Calculated properties

Crystal  Space group  System  Theory  Result
SnTi3O  Cmcm, #63  -  DFT-PBEsol  DOS within ~0.4 eV of EF 0.786 states/eV per atom
Pt4S2Se3Te3  P1, #1  neutral S self-interstitial, 24-atom cell  rVV10  DOS within ~0.4 eV of EF 0.329 states/eV per atom
AuRhAg2  Cmmm, #65  -  DFT-r2SCAN  DOS within ~0.4 eV of EF 0.636 states/eV per atom; spin polarization around the Fermi energy -45.57 %; shear modulus (VRH average) 35.84 GPa; E_Hill 99.15 GPa; highest spin magnetic moment among all atomic sites 0.897 Bohr magnetons; Poisson's ratio (Voigt–Reuss–Hill average) 0.383
Fe3PtPd3Ni5  Pm  neutral Pt-on-Fe antisite (next to 6 Ni, 4 Pd and 2 Pt), 24-atom cell  DFT-HSE06  DOS within ~0.4 eV of EF 0.335 states/eV per atom; spin polarization around the Fermi energy -30.83 %; net μ_spin per cell 28.87 Bohr magnetons; highest spin magnetic moment among all atomic sites 3.666 Bohr magnetons
NbMoSe3Te  P-3m1  S substituting for Se (site 3 of 3), 1 in 18  optB88-vdW  DOS within ~0.4 eV of EF 0.455 states/eV per atom
Ru7Lu4Ge6  Im-3m, #229  neutral Lu vacancy defect, 34-atom cell  DFT-PBEsol  DOS within ~0.4 eV of EF 0.802 states/eV per atom
ZnSc3N2  P63/mmc, #194  In dopant on a Zn site, 1 in 8  r²SCAN+SOC  DOS within ~0.4 eV of EF 0.439 states/eV per atom
NbTaHfN3  P3m1, #156  neutral Ta vacancy defect (site 2 of 2), 48-atom cell  DFT-HSE06  DOS within ~0.4 eV of EF 0.211 states/eV per atom